Computed values

When Mn2CuF6 in P2 (element: Cu) is calculated with r2SCAN+U (U by linear response), the energy gap E_g in r2SCAN+U (Hubbard parameter computed with the same functional, without V) is 3.44 eV.